Calculated properties

formula & space group & method & remark & result \\
\hline
iron palladium & Pm$\bar{3}$m & vdW-DF-cx & not the ground state & heat of formation 0.11 eV/atom \\
AgBaCoH$_6$ & F$\bar{4}$3m & HSE06 & - & heat of formation -0.23 eV/atom \\
ordered CuGa$_{0.5}$Al$_{0.5}$TeSe & C2 & PBEsol & - & hole effective mass (harmonic mean over directions) 0.169 m_0 \\
MgAt$_2$ & I$\bar{4}$2d & r²SCAN & - & CBM effective mass 0.24 m_0 \\
Fe$_4$IrPd$_3$ & P4/mmm & PBEsol & - & net spin moment 1.51 μ_B/atom \\
NbCo$_3$ & I4/mmm & PBEsol & - & M$_{orb}$ for the most magnetic atomic species 0.035 μB \\
Pt$_2$NiSi$_3$ & R3m & PET-OMat-S (machine-learned potential) & - & G$_{VRH}$ 21.53 GPa; polycrystalline Young's modulus (Hill) 61.66 GPa; elastic stiffness constant C$_{11}$ 174.7 GPa; elastic stiffness constant C$_{12}$ 140.5 GPa; elastic stiffness constant C$_{13}$ 127.0 GPa; elastic stiffness constant C$_{33}$ 231.8 GPa \\
ScInTeS$_5$ & P1 & MS1 & doubtful: it includes the strain energy of another functional's geometry & heat of formation -0.69 eV/atom \\
K$_2$SnH$_5$F & I4mm & r²SCAN & - & median ħω of optical transitions 7.824 eV \\
Al4GaInAs4P2 & Cm & MACE-MPA-0+D3(BJ) (machine-learned potential) & without LO-TO splitting & highest phonon wavenumber at q = 0 (without LO–TO splitting) 411 cm⁻¹ \\
Pb$_2$SnTiO$_6$ & Fm$\bar{3}$m & HSE06 & - & computed band gap 3.76 eV \\
HfTiRuFe & P4mm & LAK & - & mean density of states in a window of roughly ±0.2 eV centred on E$_F$ 0.183 states/eV per atom \\